| Formula | Case | Method | Remark | XPS chemical shift of Y 3d5/2 from the substrate component [eV] |
|---|---|---|---|---|
| fluorinated bixbyite Y2O3(111) with a bridging fluorine density of 3.1 × 10¹⁴ cm⁻² | surface Y atom (bonded to 5 O; 1.1 Å below the surface's top heavy atom; one of 3 alike) | HSE06 ΔSCF on r2SCAN+rVV10 geometries | its lab check passed, but had no case like this; less sure for a transition metal in a compound | 0.06 |